{"formula": "PbCdSnS3", "sg": "P3m1, trigonal", "case": "+0.75% biaxial strain in the (0001) plane", "xc": "SevenNet-0 (machine-learned potential)", "min. optical phonon freq. at Γ (imag. as negative) [cm-1]": -28.74}
{"formula": "bismuth(III) sulfide", "sg": "R-3c, rhombohedral", "case": "-0.8% uniaxial strain along [0001]", "xc": "DFT (PBEsol)", "min. optical phonon freq. at Γ (imag. as negative) [cm-1]": 45.81}
{"formula": "TaNb3S8", "sg": "R3m", "xc": "rVV10", "min. optical phonon freq. at Γ (imag. as negative) [cm-1]": 94.52}
{"formula": "BaCu2As2", "sg": "P4/mmm, tetragonal", "xc": "r2SCAN meta-GGA", "min. optical phonon freq. at Γ (imag. as negative) [cm-1]": 80.92, "phonon contribution to the basal-plane electrical resistivity at 300 K [μΩ-cm]": 24.12, "c-axis ρe-ph at 300 K [μΩ-cm]": 32.84, "λep": 0.457, "electron mean free path at 300 K [nm]": 6.955}
{"formula": "TiCuPtAl", "sg": "F-43m, cubic", "xc": "HSE06 hybrid DFT", "min. optical phonon freq. at Γ (imag. as negative) [cm-1]": 99.86}
{"formula": "Ga2BiAsO8", "sg": "Cmmm, orthorhombic", "xc": "r2SCAN meta-GGA", "min. optical phonon freq. at Γ (imag. as negative) [cm-1]": 106.4}
{"formula": "SrMg4Sc", "sg": "F-43m, cubic", "case": "+1.6% uniaxial strain along [110]", "xc": "r2SCAN meta-GGA", "min. optical phonon freq. at Γ (imag. as negative) [cm-1]": 113.6}
{"formula": "cubic KTO", "case": "+2.4% shear strain between [001] and [110]", "xc": "HSEsol", "min. optical phonon freq. at Γ (imag. as negative) [cm-1]": 66.97}
{"formula": "Ga2SiTe", "sg": "I-42d, tetragonal", "case": "+2% uniaxial strain along [001]", "xc": "r2SCAN meta-GGA", "min. optical phonon freq. at Γ (imag. as negative) [cm-1]": 65.69}
{"formula": "Pd3InSnBi", "sg": "R3, rhombohedral", "xc": "MACE-MPA-0 (machine-learned potential)", "min. optical phonon freq. at Γ (imag. as negative) [cm-1]": 35.73}
{"formula": "Ba2LiAuAs2", "sg": "P-6m2", "case": "-1% biaxial strain in the (10-10) plane", "xc": "r2SCAN meta-GGA", "min. optical phonon freq. at Γ (imag. as negative) [cm-1]": 65.22}
{"formula": "Pt3S4Se2", "sg": "P3m1, trigonal", "xc": "rVV10", "min. optical phonon freq. at Γ (imag. as negative) [cm-1]": 29.16}
{"formula": "AgGa2Ge", "sg": "P4/mmm, tetragonal", "xc": "PET-OMat-S (machine-learned potential)", "remark": "doubtful: it relaxed to a cell whose proportions differ from the given one's by over 8%", "min. optical phonon freq. at Γ (imag. as negative) [cm-1]": 10.87}
{"formula": "FePd2Cu", "sg": "P4/mmm, tetragonal", "case": "+0.75% uniaxial strain along [001]", "xc": "r2SCAN meta-GGA", "min. optical phonon freq. at Γ (imag. as negative) [cm-1]": 102.5}
{"formula": "CsOsF6", "sg": "R-3", "case": "-3% uniaxial strain along [1-100]", "xc": "r2SCAN meta-GGA", "min. optical phonon freq. at Γ (imag. as negative) [cm-1]": 64.33}
{"formula": "Na4AuHCl2", "sg": "P2/m, monoclinic", "xc": "HSE06 hybrid DFT", "min. optical phonon freq. at Γ (imag. as negative) [cm-1]": -61.68}